First-principles data

When a substitutional Gd impurity at the Cu site in chalcopyrite CuAlS2 is calculated with r2SCAN with HSE06 band edges, the number of unpaired non-4f electrons (q = +1) is 1.